Simulation summary

formula & space group & system & functional & remark & result \\
\hline
monoclinic hafnium oxide & - & H_i–F_i, M_tot = 1 μ_B at q = -1, M_tot = 0 μ_B at q = -2, metastable state at q = -1 & DD-r²SCAN & one charge is never the lowest (negative U); the pair isn't bound at some charges; the host also self-traps holes; such values missed their lab check & vertical transition energy for radiative hole capture, initial charge state -2 1.54 eV; vertical optical ionization energy, hole to the valence band, initial charge state -1 5.46 eV \\
wurtzite gallium nitride & #186 & Ir_Ga, spin state with total moment 0 μB for defect charge +2 and 1 μB for defect charge +1 & hybrid DFT (HSE06) & such energies were too low in their lab check & vertical emission energy for radiative capture of an electron by the defect in charge state +2 1.21 eV; E_abs for electron photoemission to the conduction band from q = +1 (vertical) 2.48 eV; vertical transition energy for radiative hole capture, initial charge state +1 0.74 eV; vertical optical ionization energy, hole to the valence band, initial charge state +2 2.01 eV \\
diamond cubic silicon & - & F_i–Au_Si, spin state with total moment 0 μB for defect charge +2 and 1 μB for defect charge +1 & DD-r²SCAN & it has rearranged away from the named sites; such values missed their lab check & vertical emission energy for radiative capture of an electron by the defect in charge state +2 0.96 eV; vertical optical ionization energy, hole to the valence band, initial charge state +2 0.19 eV \\
A-lanthanum oxide & - & Mn_La, M_tot = 3 μ_B at q = +1, M_tot = 4 μ_B at q = 0, metastable state at q = 0 & DD-r²SCAN & one charge is never the lowest (negative U); the host also self-traps holes; such values missed their lab check & vertical transition energy for radiative hole capture, initial charge state 0 0.50 eV; vertical optical ionization energy, hole to the valence band, initial charge state +1 3.68 eV \\
zinc-blende indium phosphide & #216 & Vac_In, M_tot = 1 μ_B at q = 0, M_tot = 2 μ_B at q = -1, metastable state at q = 0 & DFT (r2SCAN) & the same atoms are lower as another defect; may be a broken-symmetry spin state; the spin is unsure; such energies were too low in their lab check & vertical emission energy for radiative capture of an electron by the defect in charge state 0 0.73 eV; vertical optical ionization energy, hole to the valence band, initial charge state 0 0.30 eV \\
wurtzite aluminum nitride & #186 & Zn_Al, spin state with total moment 1 μB for defect charge 0 and 0 μB for defect charge -1 & DD-r²SCAN & such values missed their lab check & vertical emission energy for radiative capture of an electron by the defect in charge state 0 4.37 eV; E_abs for electron photoemission to the conduction band from q = -1 (vertical) 5.94 eV; vertical transition energy for radiative hole capture, initial charge state -1 0.71 eV; vertical optical ionization energy, hole to the valence band, initial charge state 0 2.28 eV \\
alpha-quartz silica & #154 & Os_Si, spin state with total moment 2 μB for defect charge -2 and 3 μB for defect charge -3 & DD-r²SCAN & a lower electronic state was found; an unsure charge correction; such values missed their lab check & vertical emission energy for radiative capture of an electron by the defect in charge state -2 0.17 eV; E_abs for electron photoemission to the conduction band from q = -3 (vertical) 3.36 eV; vertical transition energy for radiative hole capture, initial charge state -3 7.22 eV; vertical optical ionization energy, hole to the valence band, initial charge state -2 10.41 eV \\
diamond-cubic germanium & - & H_i–C_Ge, M_tot = 1 μ_B at q = 0, M_tot = 0 μ_B at q = -1, metastable state at q = 0 & HISS & it has rearranged away from the named sites; such values missed their lab check & vertical emission energy for radiative capture of an electron by the defect in charge state 0 0.33 eV; vertical optical ionization energy, hole to the valence band, initial charge state 0 0.73 eV \\
IGZO & #10 & Vac_Zn, cation-ordered structure, total magnetic moment 1 μB for q = +1 and 0 μB for q = 0 & DD-r²SCAN & one charge is never the lowest (negative U); such values missed their lab check & vertical emission energy for radiative capture of an electron by the defect in charge state +1 0.56 eV; E_abs for electron photoemission to the conduction band from q = 0 (vertical) 3.65 eV; vertical transition energy for radiative hole capture, initial charge state 0 0.43 eV; vertical optical ionization energy, hole to the valence band, initial charge state +1 3.52 eV \\
bixbyite indium oxide & - & Cr_In, In site, CN = 6 (O), d_avg = 2.19 Å, M = 2 μB (q = +1), 3 μB (q = 0), metastable at q = 0 & HISS & such values missed their lab check & vertical emission energy for radiative capture of an electron by the defect in charge state +1 0.70 eV; E_abs for electron photoemission to the conduction band from q = 0 (vertical) 3.12 eV \\
beta-gallium oxide & - & Fe_Ga, Ga site in a shell of 6 O, mean radius 2.00 Å, charge states 0 and -1 with net moments of 5 μB and 4 μB respectively & DD-r²SCAN & the host also self-traps holes; this level is far from its measurements; such values missed their lab check & vertical transition energy for radiative hole capture, initial charge state -1 3.52 eV \\
β-silicon nitride & - & Os_Si, spin state with total moment 1 μB for defect charge -3 and 2 μB for defect charge -4 & DD-r²SCAN & one charge is never the lowest (negative U); the spin is unsure; an unsure charge correction; such values missed their lab check & vertical emission energy for radiative capture of an electron by the defect in charge state -3 0.57 eV; E_abs for electron photoemission to the conduction band from q = -4 (vertical) 2.71 eV; vertical transition energy for radiative hole capture, initial charge state -4 4.24 eV; vertical optical ionization energy, hole to the valence band, initial charge state -3 6.39 eV \\
zinc-blende GaP & - & Tc on Ga's site, net spin 0 μB at charge 0 and 1 μB at charge -1 & DD-r²SCAN & such values missed their lab check & vertical emission energy for radiative capture of an electron by the defect in charge state 0 0.45 eV; E_abs for electron photoemission to the conduction band from q = -1 (vertical) 0.81 eV; vertical transition energy for radiative hole capture, initial charge state -1 1.54 eV; vertical optical ionization energy, hole to the valence band, initial charge state 0 1.90 eV \\
4H-silicon carbide & - & Be_Si, at a hexagonal (h) Si lattice site, total spin moment 2 μB in the 0 charge state and 1 μB in the -1 charge state & HISS & the spin is unsure; such values missed their lab check & vertical emission energy for radiative capture of an electron by the defect in charge state 0 2.34 eV; vertical optical ionization energy, hole to the valence band, initial charge state 0 1.34 eV \\
monoclinic zirconia & #14 & Ru_Zr, spin state with total moment 1 μB for defect charge -1 and 0 μB for defect charge -2 & DFT (r2SCAN) & such energies were too low in their lab check & vertical emission energy for radiative capture of an electron by the defect in charge state -1 0.07 eV; E_abs for electron photoemission to the conduction band from q = -2 (vertical) 1.73 eV \\
wurtzite ZnO & P63mc & interstitial N, net spin 1 μB at charge +2 and 2 μB at charge +1, in a metastable form at charge +2 & HISS & one charge is never the lowest (negative U); such values missed their lab check & vertical emission energy for radiative capture of an electron by the defect in charge state +2 1.51 eV; vertical optical ionization energy, hole to the valence band, initial charge state +2 1.95 eV \\
rutile titanium dioxide & - & Ag_Ti, M_tot = 1 μ_B at q = 0, M_tot = 0 μ_B at q = -1, metastable state at q = 0 & DFT (r2SCAN) & the spin is unsure; depends on the cell's size; such energies were too low in their lab check & vertical emission energy for radiative capture of an electron by the defect in charge state 0 1.18 eV \\
zinc-blende SiGe & #216 & Ni_Si, ordered alloy, total magnetic moment 1 μB for q = +1 and 2 μB for q = 0 & hybrid DFT (HSE06) & the same atoms are lower as another defect; the spin is unsure; such energies were too low in their lab check & vertical emission energy for radiative capture of an electron by the defect in charge state +1 0.98 eV; vertical optical ionization energy, hole to the valence band, initial charge state +1 0.11 eV \\
magnesium oxide & #225 & S_O, spin state with total moment 1 μB for defect charge +1 and 0 μB for defect charge 0 & DD-r²SCAN & such values missed their lab check & vertical emission energy for radiative capture of an electron by the defect in charge state +1 5.99 eV; E_abs for electron photoemission to the conduction band from q = 0 (vertical) 8.16 eV; vertical transition energy for radiative hole capture, initial charge state 0 0.47 eV; vertical optical ionization energy, hole to the valence band, initial charge state +1 2.63 eV \\
HZO & #7 & Ga_Hf, spin state with total moment 1 μB for defect charge 0 and 0 μB for defect charge -1 & HISS & the same atoms are lower as another defect; such values missed their lab check & vertical emission energy for radiative capture of an electron by the defect in charge state 0 3.51 eV \\
diamond (carbon) & - & Ru_C, spin state with total moment 0 μB for defect charge 0 and 1 μB for defect charge -1 & DD-r²SCAN & such values missed their lab check & vertical emission energy for radiative capture of an electron by the defect in charge state 0 0.23 eV; E_abs for electron photoemission to the conduction band from q = -1 (vertical) 0.88 eV; vertical transition energy for radiative hole capture, initial charge state -1 4.71 eV; vertical optical ionization energy, hole to the valence band, initial charge state 0 5.35 eV \\
HfSiO4 & I41/amd & interstitial H, net spin 0 μB at charge +1 and 1 μB at charge 0 & DD-r²SCAN & one charge is never the lowest (negative U); such values missed their lab check & vertical emission energy for radiative capture of an electron by the defect in charge state +1 0.34 eV; E_abs for electron photoemission to the conduction band from q = 0 (vertical) 6.56 eV; vertical transition energy for radiative hole capture, initial charge state 0 2.03 eV; vertical optical ionization energy, hole to the valence band, initial charge state +1 8.25 eV \\